DFT results

Compound & Case & Theory & Remark & Result \\
\hline
gaseous Ru(N(CH3)2)Cl3 & - & PW6B95-D3(BJ)//ωB97X-D3(BJ) & - & spin-state energy of the triplet with respect to the singlet 26.8 kJ mol⁻¹ \\
gaseous PdBr2 & - & ωB97M-V//PBE0-D3(BJ) & a ground state's spin is unsure & S–T gap (positive when the singlet is lower) 15.7 kJ mol⁻¹ \\
gaseous Ru(CO)3 & - & ωB97M-V//PBE0-D3(BJ) & - & S–T gap (positive when the singlet is lower) 30.9 kJ mol⁻¹ \\
gaseous Co(dmp)3 & dmp: 3-dimethylaminopropyl & PBE0-D3(BJ) & a ground state's spin is unsure & S–T gap (positive when the singlet is lower) -19.8 kJ mol⁻¹ \\
gaseous RuO(dmbd)(CO)2 & dmbd: 2,3-dimethylbutadiene & ωB97M-V//ωB97X-D3(BJ) & - & spin-state energy of the triplet with respect to the singlet 0.0 kJ mol⁻¹ \\
gaseous Ni(CH2CHCH2)Cl & - & r2SCAN-D4//ωB97X-D3(BJ) & - & spin-state energy of the triplet with respect to the singlet 55.9 kJ mol⁻¹ \\
gaseous Ru(PF3)3 & - & ωB97M-V//PBE0-D3(BJ) & a ground state's spin is unsure & S–T gap (positive when the singlet is lower) 7.4 kJ mol⁻¹ \\
gaseous Rh(EtCp)(CO) & - & PBE0-D3(BJ)//ωB97X-D3(BJ) & - & spin-state energy of the triplet with respect to the singlet 3.0 kJ mol⁻¹ \\
gaseous Os(PF3)3 & - & ωB97M(2)//PBE0-D3(BJ) & a ground state's spin is unsure & S–T gap (positive when the singlet is lower) 31.4 kJ mol⁻¹ \\
gaseous Os(CO)3 & - & ωB97M-V//PBE0-D3(BJ) & - & S–T gap (positive when the singlet is lower) 29.3 kJ mol⁻¹ \\
gaseous PtO(CH3)2 & - & PW6B95-D3(BJ)//ωB97X-D3(BJ) & - & spin-state energy of the triplet with respect to the singlet 17.2 kJ mol⁻¹ \\
gaseous PtO(CH3)2(cod) & cod: 1,5-cyclooctadiene & PW6B95-D3(BJ)//ωB97X-D3(BJ) & a species has a lower, rearranged form & spin-state energy of the triplet with respect to the singlet 41.7 kJ mol⁻¹ \\
gaseous Mo(OtBu)4 & - & PBE0-D3(BJ) & a ground state's spin is unsure & S–T gap (positive when the singlet is lower) -6.1 kJ mol⁻¹ \\
gaseous Zr(OH)2 & - & ωB97M(2)//PBE0-D3(BJ) & a ground state's spin is unsure & S–T gap (positive when the singlet is lower) -4.1 kJ mol⁻¹ \\
gaseous Ge(nacnac)2 & nacnac: N,N'-dimethyl-2,4-pentanediiminato & ωB97M(2)//PBE0-D3(BJ) & a ground state's spin is unsure & S–T gap (positive when the singlet is lower) 2.0 kJ mol⁻¹ \\
gaseous RuO2 & - & ωB97M(2)//PBE0-D3(BJ) & - & S–T gap (positive when the singlet is lower) 51.3 kJ mol⁻¹ \\
gaseous MoCp(CO)(NO) & - & ωB97M-V//ωB97X-V & - & spin-state energy of the triplet with respect to the singlet 16.7 kJ mol⁻¹ \\
gaseous NiMe2(tmeda) & tmeda: tetramethylethylenediamine & ωB97M(2)//PBE0-D3(BJ) & - & S–T gap (positive when the singlet is lower) 135.4 kJ mol⁻¹ \\
gaseous HfMe2 & - & PBE0-D3(BJ) & - & S–T gap (positive when the singlet is lower) 27.8 kJ mol⁻¹ \\
gaseous Ni(tfac)2 & tfac: trifluoroacetylacetonato & r2SCAN-D4//PBE0-D3(BJ) & a ground state's spin is unsure & S–T gap (positive when the singlet is lower) 19.6 kJ mol⁻¹ \\
gaseous RuO(chd)(CO)2 & chd: 1,3-cyclohexadiene & ωB97M-V//ωB97X-D3(BJ) & a species has a lower, rearranged form & spin-state energy of the triplet with respect to the singlet 27.0 kJ mol⁻¹ \\